BiLa4Te3 (R-3m, no. 166) / r2SCAN+rVV10 / ε1 at 633 nm: 4.4 / ε″(633 nm): 5.5